First-principles data

Calculations on Rb₄H₃Cl (Pm-3m) with GW (G₀W₀@r2SCAN) yield a calculated band gap of 5.4 eV.
Calculations on Sn3Te2I2 (C2/m) with PBEsol yield a formation energy of -0.4 eV atom⁻¹.
Calculations on SrTaIr (P4/nmm) with PET-OMAD-S (machine-learned potential) yield a G_VRH of 31.98 GPa, a VRH-averaged elastic modulus E of 82.41 GPa, a C11 of 167.5 GPa, a C12 of 75.06 GPa, a C13 of 39.74 GPa and a C33 of 54.48 GPa.
With r2SCAN, we obtain for TaNbWMo (I4/mmm) ((001) in-plane biaxial strain of -1%) an average DOS within approximately ±0.2 eV of the Fermi level of 0.611 states/eV per atom, a strain energy per atom of 4.423 meV/atom and an average in-plane stress (tensile positive) of -4.188 GPa.
With N12, we obtain for Nb₂WZn (P4/mmm) a volume per atom of 16 Å^3/atom.
Calculations on Y₂ScAu₃O₆ (C2/m) with r2SCAN (remark: doubtful) yield a hole effective mass m_h* harmonically averaged over directions of 0.516 mₑ.
Calculations on LiAgAl₂Se₄ (I-42m) with r2SCAN yield an electron band mass of 0.22 mₑ.
With PET-OMat-S (machine-learned potential), we obtain for Li₃NbO₄ (I-42m) a G_VRH of 33.72 GPa, a VRH-averaged elastic modulus E of 85.04 GPa, a C11 of 86.75 GPa, a C12 of 44.85 GPa, a C13 of 45.70 GPa and a C33 of 87.57 GPa.